First-principles data

Q: What does GGA-PBE give for hexagonal AlBC (P-6m2)?
A: The volume is 9.8 Å³ per atom.

Task: estimate the MACE-MPA-0 (machine-learned potential) result for orthorhombic ordered Ge<sub>0.4</sub>Sn<sub>0.6</sub>O<sub>2</sub> (Cmmm).
Answer: shear modulus (Hill average) 98.49 GPa and Young's modulus (Hill average) 251.2 GPa

Task: estimate the GGA-PBE result for TcN (Pm-3m) (at 1.5 GPa).
Answer: density of states within about 0.2 eV of the Fermi level 0.658 states/eV per atom

Task: estimate the GGA-PBE result for orthorhombic ordered AlP<sub>0.75</sub>As<sub>0.25</sub> (Amm2).
Answer: mean electron effective mass 0.31 electron masses